compound & symmetry & system & theory & remark & harmonic mean of the directional hole effective masses [mₑ] & measured \\
\hline
ordered GaP$_{0.25}$As$_{0.75}$ & P3m1, #156 & - & PBEsol & - & 0.122 & - \\
Hf$_{3}$S$_{4}$Se$_{2}$ & - & two-dimensional crystal & PBE & - & 0.219 & - \\
Sr$_{2}$ScNbO$_{6}$ & P4/mmm, #123 & - & PBE & doubtful & 1.443 & - \\
Sc$_{2}$PbSnO$_{6}$ & R3, #146 & +6.75% shear strain between [1-100] and [11-20] & r²SCAN & doubtful & 2.235 & - \\
NaY$_{2}$FeO$_{6}$ & R-3, #148 & +3% uniaxial strain along [0001], other dimensions held & mBJ & doubtful & 1.302 & - \\
BN & P63/mmc & +1% biaxial strain in the (0001) plane, other dimensions held & vdW-DF-C09 & doubtful & 1.114 & - \\
wurtzite GaP & P63mc & +0.5% uniaxial strain along [1-100] & TASK & - & 0.315 & unstrained GaP (F-43m): hole mass 0.5 m_e (mean value) \\
ordered Ge$_{0.25}$Si$_{0.75}$O$_{2}$ & Cmmm, #65 & +1.6% biaxial strain in the (001) plane, other dimensions held & PBE & - & 1.329 & - \\
MgSnZn$_{2}$O$_{4}$ & P-42m, #111 & +1.6% uniaxial strain along [001] & PBE & doubtful & 1.704 & - \\
Ba$_{2}$ZrPbO$_{6}$ & P4/mmm, #123 & - & revPBE & doubtful & 1.488 & - \\
La$_{3}$ScO$_{6}$ & Cm, #8 & - & PBEsol & - & 1.918 & - \\
ordered Sn$_{0.5}$Si$_{0.5}$O$_{2}$ & P2, #3 & +2% uniaxial strain along [010] & mBJ & - & 7.888 & - \\